Computed values

PdSe8SrV2 [P-3] | SOGGA11 (remark: doubtful: it includes the strain energy of another functional's geometry) | formation energy -0.38 eV/atom
AgGeSb [P63mc] | hybrid DFT (HSE06) | formation energy 0.24 eV/atom
S5Te3V4 [P3m1] | BEEF-vdW | formation energy -0.63 eV/atom
ErMo5 [P4/mmm] | PET-OMat-S (machine-learned potential) | formation energy 0.14 eV/atom
B2Fe3Mn [Fmm2] | optB86b-vdW (remark: doubtful: it includes the strain energy of another functional's geometry) | formation energy -0.31 eV/atom
AgAuSb4 [P2/m] | PET-OMAD-S (machine-learned potential) | formation energy 0.03 eV/atom
S2Sc2Se [Immm] | optB86b-vdW (remark: doubtful: it includes the strain energy of another functional's geometry) | formation energy -1.98 eV/atom
Sr3Ca2Bi2O2 [P-4m2] | DFT (PBEsol) | formation energy -1.76 eV/atom
Hf3InN4 [Pm-3m] | DFT (PBEsol) | formation energy -1.31 eV/atom
Cd4S4SeZn [R3m] | DFT-LDA | formation energy -0.72 eV/atom
HgZn3Se2Te2 [P3m1] | DFT (r2SCAN) | formation energy -0.53 eV/atom
AlBP2 [P3m1] | RPA@r2SCAN | formation energy -0.36 eV/atom
Cl6In2LaNa [R3] | PET-OMAD-S (machine-learned potential) | formation energy -1.51 eV/atom
HfOS2Zn [Cc] | DFT (PBEsol) | formation energy -1.63 eV/atom
AlAu5Cd [P4/mmm] | hybrid DFT (HSE06) (remark: doubtful: it includes the strain energy of another functional's geometry) | formation energy -0.22 eV/atom
barium pyroarsenate [Imma] | r2SCAN+D3(BJ) | formation energy -1.97 eV/atom